DFT results

Crystal, Symmetry, Case, Method, Remark, Result
O adatom on Rh(111) already carrying 9.9 CO species/nm², -, surface cell area 1.01 nm², r2SCAN+rVV10//rev-vdW-DF2, the same calculation in rev-vdW-DF2 missed its lab check on clean surfaces; the slab's lower magnetic state isn't used, formation energy (against H2O(g) and H2(g)) 0.72 eV; change in adsorption energy from the clean surface (positive if weaker) 0.56 eV
amorphous Al₂O₃ with 7.2×10¹⁴ OH/cm², -, "H2 adsorbed on a full inhibitor layer of isopropanol (bound by iPrOH + OH* → C3H7O* + H2O; 3.6 per nm²), 1.11 nm² supercell", r2SCAN+rVV10, one patch of a glass that a learned potential made; the slab has a lower form, shortest distance from the molecule's H to the surface's Al 2.85 Å; net Bader charge of the adsorbed molecule -0.01 e
isolated Ir adatom at an Sb-alloyed B-type step edge on Ir(111) (Sb in alternate edge sites), -, -, transition-state theory on RPBE with r2SCAN+rVV10's prefactor, "the same calculation in r2SCAN+rVV10 missed its lab check on barriers; the adatom is metastable, as it's lower once it enters or rearranges the surface; the added element's arrangement is assumed", rate per path of hopping along the step's foot (25 °C) 0.59 s⁻¹; rate per path of hopping along the step's foot (100 °C) 190 s⁻¹; rate per path of hopping along the step's foot (250 °C) 140000 s⁻¹; rate per path of hopping along the step's foot (400 °C) 5.6e+06 s⁻¹
CaCu2Si2, I4/mmm, r2SCAN structure, r2SCAN + Boltzmann transport with a constant mean free path, this method missed its lab check, apparent carrier density from the size of the mean Hall coefficient at 295 K 9.23 ×10²² cm⁻³; Hall mobility at 295 K per nm of mean free path 0.549 cm²/(V s)
amorphous indium gallium zinc oxide with an atomic ratio of In:Ga:Zn = 3:1:1, -, "O atom (bonded to 3 In; 2.88 Å from the defect) at interstitial H (charge +1; as a hydroxyl; nearest metals Zn at 2.4 Å, In at 2.6 Å, Ga at 2.7 Å, In at 3.1 Å and In at 3.1 Å)", DFT-r2SCAN, "not checked against measurements; a learned potential made the glass; without the cell's charged background, about 0.2 eV higher per unit of positive charge; with the core hole its sign may differ", initial-state O 1s binding-energy shift (relative to its element's mean in the defect-free film) -0.52 eV; initial-state O 1s binding-energy shift (relative to the same atom without the defect) -0.03 eV
clean (110) facet of W, -, "MoOCl4 adsorbed on a full inhibitor layer of 3-hexyne (bound by hexyne → C6H9* + ½ H2; 3.4 per nm²), less one molecule per cell,, 1.48 nm² supercell", r2SCAN+rVV10, not checked against measurements, molecular adsorption energy (negative if bound) -3.29 eV
the reaction NbCp(CO)4* → Nb(cyclo[CCHCHCHCH])(CO)4* + H* on Si-terminated NbSi2(10-12) precovered with 15.6 Nb per nm², -, 2.05 nm² cell, harmonic transition-state theory on rev-vdW-DF2, "this method missed its lab check on clean surfaces' barriers; the barrier may be too high, as the path starts above the reactants' lowest state; may be too fast, as any rise to the separated fragments isn't counted", log10 of the reaction probability per collision from the gas (300 °C) 0.0
amorphous Si₃N₄ with 4.3 NH₂ and 4.3 NH per 100 Å² of surface, -, "ethanol adsorbed, supercell area 1.16 nm², p_gas = 10 Pa", transition-state theory on rev-vdW-DF2//r2SCAN+rVV10, not checked against measurements; one patch of a glass that a learned potential made; the slab has a lower form, "log10 of the equilibrium fractional coverage by the intact molecule, ignoring reactions (250 °C) -5.2"
SiMe3Cl adsorbed on bare monoclinic HfO2(-111), -, "coverage 0.76 per nm², intact", ωB97M-V//r2SCAN+rVV10, "not checked against measurements; at best metastable, as a reacted form is lower in r2SCAN+rVV10", adsorption energy (negative if bound) -0.92 eV
Ga dangling bond back-bonded to three N atoms near the interface of SiO₂ on the polar faces of Al₀.₂₅Ga₀.₇₅N, -, "0.6 Å into the Al0.25Ga0.75N from interface 1, the metal face, (0001), of Al0.25Ga0.75N against SiO2, total charge 0, reaction: among the atoms of Ga• + HF, a step that breaks O-H and forms O-H", DFT-HSE06, one path at one site in one model; the reactants have a lower arrangement; not checked against measurements, reaction energy (final less initial state) 0.46 eV
the gas-phase reaction ZrPh(NMe2)3 → Zr(NMe2)3 + Ph, -, -, r2SCAN-D4//PBE0-D3(BJ), not checked against measurements, bond dissociation enthalpy at 298 K 327.4 kJ/mol
pristine NiSi(010) in the Pnma setting with b as the smallest lattice parameter, -, "N atom (bonded to 2 Si and 2 Ni of the surface) of reacted NF3 (split into N (on Ni and Si) and 3 × F (on Si)), areal coverage of 0.89 per square nanometer", RPBE ΔSCF on r2SCAN+rVV10 geometries, "not checked against measurements; the thin slab distorts; the surface is metastable, as it has a lower form; other products may be lower", "core-level N 1s binding-energy shift (relative to N bonded to 3 F in gaseous NF3, after adding the adsorbate-free surface's work function) -12.48 eV"
Ag_3 cluster on the clean TiC(100) surface, -, "most favorable adsorption geometry found, cluster unreacted with the surface", DFT-PBEsol, the same calculation in r2SCAN+rVV10 missed its lab check, binding energy per atom against isolated adatoms (positive if bound) 0.49 eV; energy to detach one atom as an isolated adatom 1.00 eV; energy per atom relative to the bulk metal 0.78 eV; binding energy per atom against free atoms (positive if bound) 2.31 eV
gas-phase dissociative ionization e⁻ + Ge(CH2Ph)Cl3 → Ge(CH2Ph)Cl2⁺ + Cl + 2 e⁻, -, -, r2SCAN-D4//ωB97X-D3(BJ), not checked against measurements, thermochemical threshold energy at 0 K 11.22 eV
"single Ir atom on suspended pristine single-layer h-BN, 6% biaxial tension applied", -, -, HSE06+rVV10 on r2SCAN+rVV10 geometries, not checked against measurements, barrier to pass through the sheet from where it lands 2.16 eV
amorphous InGaZnO4 (cooled at 270 K/ps), -, "Zn atom (bonded to 4 O; 3.64 Å from the defect) at an O vacancy (charge 0; the missing O was bonded to 2 In and 1 Ga; nearest metals Ga at 1.7 Å, In at 2.0 Å, In at 2.5 Å, Zn at 2.9 Å and In at 3.0 Å)", HSE06 on r2SCAN geometries, such values missed their lab check; a learned potential made the glass, quadrupole coupling C_Q of ⁶⁷Zn 44.1 MHz
single cobalt adatom on Co(0001) under a 3% biaxial compressive strain, -, -, r2SCAN+rVV10, not checked against measurements, hopping diffusion barrier in the easiest direction 0.048 eV
the gas-phase ligand exchange TaI5 + AlCl3 → TaClI4 + AlCl2I, -, -, collision-limit rate theory on ωB97M-V//ωB97X-D3(BJ), "not checked against measurements; no saddle was found, and the real rate may be far lower", "log10 of an upper bound on the rate constant in cm³ molecule⁻¹ s⁻¹ (100 °C, high-pressure limit) -9.7; log10 of an upper bound on the rate constant in cm³ molecule⁻¹ s⁻¹ (200 °C, high-pressure limit) -9.6; log10 of an upper bound on the rate constant in cm³ molecule⁻¹ s⁻¹ (300 °C, high-pressure limit) -9.6; log10 of an upper bound on the rate constant in cm³ molecule⁻¹ s⁻¹ (400 °C, high-pressure limit) -9.6"
isolated palladium adatom on an unsupported 2H-MoTe₂ monolayer, -, -, r2SCAN+rVV10, -, most stable charge with Fermi level in mid gap 0.00 e
the bcc Mo(110) / Mo-terminated A15 Mo3Al(001) junction, -, "listed from the bottom up, matched at 14:4 surface cells, strained by up to 2.3%, close-packed rows parallel", DFT-r2SCAN, this method missed its lab check; an idealized interface; a lower structure may exist, work of adhesion (between the lower Mo and the upper Mo3Al) 4.58 J/m²
otherwise hydrogen-terminated Si(001) 2x1 surface, -, "reaction CH3* + H* → CH4(g) (recombinative desorption) at neighbouring atoms of two dimers in one row (Si-CH3 and Ge-H), 2.36 nm² surface cell", HSE06-D3(BJ)//r2SCAN+rVV10 with a ωB97M-V cluster correction, "r2SCAN+rVV10 missed its lab check on barriers; a state with two lone dangling bonds may have a lower, spin-polarized form", activation barrier 3.09 eV
silicon vacancy on the Ca/Si-terminated (001) face of CaSi in the CrB structure, -, ideal bulk-truncated surface, DFT-r2SCAN, not checked against measurements; may not be converged with the cell's size; uses lower magnetic states in which it wasn't relaxed; this ideal face wouldn't be stable in equilibrium, Vineyard attempt frequency (along [100]) 13 THz; magnitude of the saddle's imaginary frequency (along [100]) 1.7 THz
HfI₄ adsorbed at the a-SiO₂ surface with an F density of 4.1 per nm², -, "not dissociated, surface concentration 0.69E14 cm-2", rev-vdW-DF2//r2SCAN+rVV10, "not checked against measurements; one small patch, and a learned potential made the glass; the surface is metastable, as it has a lower form", adsorption energy (negative if bound) -0.46 eV
2×1-reconstructed Si(100) with both atoms of each dimer terminated by one H apiece, -, "reaction Si-H* + Si2H6 → Si-SiH3* + SiH4, supercell area 1.18 nm², p_gas = 10 Pa", transition-state theory on HSE06-D3(BJ)//r2SCAN+rVV10, r2SCAN+rVV10 missed its lab check on sticking probabilities, Arrhenius activation energy of the reaction from the adsorbed state (250 °C) 2.18 eV; log10 of the rate constant of the reaction from the adsorbed state in s⁻¹ (250 °C) -8.6; log10 of the reverse rate constant in s⁻¹ (250 °C) -10.5; log10 of the reaction probability per collision (250 °C) -20.1
O segregant at the Ti-terminated Al(111)/TiN(111) coincidence interface, -, "one impurity atom per 0.90 nm², near-coincidence match of 13:12 surface cells, in-plane rotation 16.1°, misfit accommodated by straining TiN -1.7% and -1.7%", DFT-PBEsol, "the same calculation in r2SCAN missed its lab check; an idealized interface, with no sites tried inside the TiN; the fracture surfaces are metastable; the conductor would break within itself first", Rice-Wang change in the work of separation per solute atom (negative if embrittling) (solute on the TiN fracture surface) -1.61 eV
4H-SiC (P63mc) with Ga on 1.56% of the Si sites (7.6×10²⁰ cm⁻³), -, "periodic array of neutral dopants, site beside 4 C (hexagonal), at the undoped r2SCAN lattice, site symmetry 3m, no spin-orbit coupling", LAK on r2SCAN geometries, "the same calculation in HSE06 missed its lab check; another form is close in energy, and other methods may prefer it", calculated change in the band gap (undoped host with as many holes in jellium) 0.020 eV; optical effective mass (undoped host with as many holes in jellium) 1.09 m_e; unscreened plasma energy (undoped host with as many holes in jellium) 0.977 eV
Si dangling bond with mixed Ge/O/Si backbonding near the interface of a HfO₂/SiO₂ stack on Si₀.₇₅Ge₀.₂₅(001) pseudomorphic to Si, -, "0.6 Å into the Si0.75Ge0.25 from interface 1, the upper (001) face of Si0.75Ge0.25 against SiO2, total charge 0, reaction: Si• + H2S → Si-SH + H", DFT-HSE06, "one path at one site in one model; the released atom ends up bonded, not free; an end point may not be fully relaxed; not checked against measurements", energy of the initial state relative to the neutral dangling bond alone and H2S in the gas 0.98 eV
pristine RuAl(110), -, "Cl atom (bonded to Al) of intact adsorbed AlCl3, areal coverage of 1.00 per square nanometer", r2SCAN ΔSCF on r2SCAN+rVV10 geometries, "not checked against measurements; at best metastable, as a reacted form is lower", "core-level Cl 2p3/2 binding-energy shift (relative to Cl bonded to Al in gaseous AlCl3, after adding the adsorbate-free surface's work function) -3.16 eV; initial-state part of the Cl 2p3/2 shift (relative to Cl bonded to Al in gaseous AlCl3, after adding the adsorbate-free surface's work function) -0.57 eV; final-state (screening) part of the Cl 2p3/2 shift (relative to Cl bonded to Al in gaseous AlCl3, after adding the adsorbate-free surface's work function) -2.59 eV"
HfCp(NMe2)3 adsorbed on bare Mo(110), -, "not dissociated, surface concentration 0.89E14 cm-2", r2SCAN+rVV10, this method missed its lab check, adsorption energy (negative if bound) -3.31 eV
reaction Co(EtCp)2* → Co(cyclo[C(CHCH3)CHCHCHCH])(EtCp)* + H* on Al/Co-terminated CoAl(110) precovered with 1.9 CH3CH(CH2)CH3 per nm², -, surface cell area 1.6 nm², harmonic transition-state theory on RPBE//rev-vdW-DF2, "the program warned about an electronic state; any barrier to entering the layer is left out; may be too fast, as any rise to the separated fragments isn't counted", "log10 of the reaction probability per collision from the gas (300 °C, if the layer doesn't block it) -20.3"
"a 5-atom Pt cluster on bare tetragonal W2N(001), of the β-Mo2N type", -, -, DFT-PBEsol, "the surface is metastable, as it has a lower form; the same calculation in r2SCAN+rVV10 missed its lab check; reactions weren't searched for, so a lower one may exist", "energy of a form that breaks surface bonds, relative to the lowest intact form -0.19 eV"
Cl atom loss from gaseous Mo(O)HCl to form Mo(O)H, -, -, PBE0-D3(BJ)//ωB97X-D3(BJ), not checked against measurements, bond dissociation energy at 0 K 4.64 eV